- NbTi₂C₃ (#164), neutral interstitial hydrogen atom, 24-atom cell, from the pure elements: r²SCAN+D3(BJ) formation energy E_f 1.11 eV
- Al5N4As (Cm), neutral Al vacancy (next to 3 N), 30-atom cell, from the pure elements: HSE06 (remark: doubtful: it includes the strain energy of another functional's geometry) formation energy E_f 5.07 eV
- LaPtSbO₆ (#149), neutral antimony self-interstitial, 54-atom cell, from the pure elements: HSE06 (remark: doubtful: it includes the strain energy of another functional's geometry) formation energy E_f 2.91 eV
- SnPtS₃Se (#8), neutral sulfur-on-selenium antisite, 36-atom cell, from the pure elements: N12 (remark: doubtful: it includes the strain energy of another functional's geometry) formation energy E_f -0.07 eV
- In₃Ga₅Se₅S₃ (#156), neutral vacant selenium site (site 1 of 5), 64-atom cell, from the pure elements: r²SCAN+D3(BJ) formation energy E_f 3.34 eV
- Sr₂Sb₂O₂S₃ (#12), neutral antimony self-interstitial, 27-atom cell, from the pure elements: SevenNet-0 (machine-learned potential) formation energy E_f 1.80 eV
- LiOsCl6 (C2/m), neutral H interstitial, 32-atom cell, from the pure elements: r²SCAN+rVV10 formation energy E_f -0.17 eV
- Ga3SiCN3 (Pm), neutral N-on-Ga antisite (site 1 of 3), 32-atom cell, from the pure elements: LDA (remark: doubtful: it includes the strain energy of another functional's geometry) formation energy E_f 5.94 eV
- AlBN₂ (#160), neutral boron-on-aluminum antisite, 52-atom cell, from the pure elements: HSE06 formation energy E_f -0.01 eV
- SrCuBiS3 (Cmcm), neutral Cu-on-Sr antisite, 36-atom cell, from the pure elements: r²SCAN+rVV10 formation energy E_f 5.94 eV
- Sr₅Au₂Sn₅ (#12), neutral strontium-on-tin antisite (8-fold site), 36-atom cell, from the pure elements: r2SCAN (remark: doubtful: a label or description may not fit the structure that was computed) formation energy E_f 1.11 eV
- Sc₃O (#182), neutral vacant scandium site, 24-atom cell, O-rich: r2SCAN formation energy E_f 0.04 eV